With RPBE//rev-vdW-DF2, we obtain for the surface reaction NH₃_ads → NH₂_ads + H_ads on Mo(110) with 10.7 × 10¹⁴ cm⁻² of preadsorbed O (in-plane cell area 1.12 nm²) (remark: the layer has a lower arrangement that the search missed; the barrier may be too high, as the path starts above the reactants' lowest state) a transition-state energy relative to the adsorbed reactant of 1.39 eV and an E_TS(covered) − E_TS(clean), both relative to the gas phase of 0.30 eV.

With r2SCAN+rVV10//rev-vdW-DF2, we obtain for *SiH₂Br → *SiH₂ + *Br on C54-TiSi₂(111) (Si-terminated) (remark: the same calculation in rev-vdW-DF2 missed its lab check) a transition-state energy relative to the adsorbed reactant of 0.09 eV.

With optB88-vdW//rev-vdW-DF2, we obtain for the reaction CH3C(C)NH2* → CH3C(C)NH* + H* on Rh(111) (remark: the same calculation in rev-vdW-DF2 missed its lab check) a transition-state energy relative to the adsorbed reactant of 1.10 eV.

Calculations on cyclo[CH(O)CHCH₂CH₂CHCH]* + * → cyclo[CH(O)CHCH₂CHCHCH]* + H* over Ir(211) with RPBE//rev-vdW-DF2 yield a transition-state energy relative to the adsorbed reactant of 0.50 eV.

Calculations on the reaction Al(hfac)(CH3)2* → Al(hfac)(CH3)* + CH3* on Al-terminated θ-CuAl2(001) (hfac: hexafluoroacetylacetonate) with r2SCAN+rVV10//rev-vdW-DF2 (remark: the same calculation in rev-vdW-DF2 missed its lab check; the barrier may be too low, as DFT didn't follow the whole path) yield a transition-state energy relative to the adsorbed reactant of 0.30 eV and a saddle-point energy with respect to the gaseous reactant of -2.31 eV.

With r2SCAN+rVV10//rev-vdW-DF2, we obtain for Pt(CH₃)(CO)₂* → Pt(CH₃)(CO)* + CO* on Si-terminated PtSi(011) (b < a < c) (remark: the same calculation in rev-vdW-DF2 missed its lab check) a transition-state energy relative to the adsorbed reactant of 0.27 eV.

With optB88-vdW//rev-vdW-DF2, we obtain for the reaction Ti(N(CH3)2)2Cl2* → Ti(N(CH3)2)2Cl* + Cl* on Al-terminated Al3Ti(110) (remark: the same calculation in rev-vdW-DF2 missed its lab check) a transition-state energy relative to the adsorbed reactant of 0.52 eV and a saddle-point energy with respect to the gaseous reactant of -1.71 eV.

Calculations on the surface reaction CH₃C(CH₂)NC(CH₃)NCCH₂* → CH₂C(CH₂)NC(CH₃)NCCH₂* + H* on the Ni-terminated δ-Ni₂Si(100) surface (axes b < a < c) with r2SCAN+rVV10//rev-vdW-DF2 (remark: the same calculation in rev-vdW-DF2 missed its lab check) yield a transition-state energy relative to the adsorbed reactant of 0.72 eV and a saddle-point energy with respect to the gaseous reactant of -3.32 eV.